First-principles data

monoclinic YAgSn2S4 (space group P2/m) by r2SCAN => calculated band gap 0.77 eV
zircon-type ytterbium vanadate by r2SCAN => magnitude of the O quadrupole coupling constant 1.27 MHz, highest pure quadrupole resonance frequency of oxygen 0.344 MHz
tetragonal Y2RhSn (space group P4/mmm) by r2SCAN => Im ε_inter at ħω = 0.5 eV 18, Im ε_inter at ħω = 0.75 eV 22, Im ε_inter at ħω = 1 eV 31, Im ε_inter at ħω = 1.25 eV 30, Im ε_inter at ħω = 1.5 eV 28, Im ε_inter at ħω = 2 eV 21
hexagonal ScZrIn (space group P63/mmc) by r2SCAN => indium 5p occupation number per atom 2.7, band center ε_5p − EF of occupied In states -1.88 eV
cubic Ra2NiTaO6 (space group Fm-3m) by r²SCAN+U => m(Ni) 1.56 μ_B, m(Ta) 0.03 μ_B, m(O) -0.10 μ_B
orthorhombic Zr6Fe2Ag (space group Immm) by r2SCAN => volume per atom 20.0 Å³/atom
monoclinic BaMnCl6 (space group C2/c) by r²SCAN+U+rVV10 => spin splitting between the valence band edges 0.01 eV, E_CBM(opposite spin) − E_CBM 1.93 eV
orthorhombic C4H10AuO2PSe2 (space group Iba2) by HSE06 => calculated band gap 2.51 eV
orthorhombic LiH2PO4 (monolithium phosphate) (space group Pna21) by HSE06 => calculated smallest direct gap 7.55 eV, calculated band gap with SOC 7.55 eV
trigonal AcScPuO6 (space group P-31c) by r2SCAN => CBM effective mass 28.00 m₀
tetragonal CrMnFe2N (space group P4/mmm) by r2SCAN => ε′(633 nm) 7.0, imaginary part of the dielectric constant at a wavelength of 633 nm 19
triclinic C19H13NO (space group P-1) by r²SCAN+rVV10 => mh* (∥ a) 6.9 m₀, effective mass of holes at 14° to the b-axis 28 m₀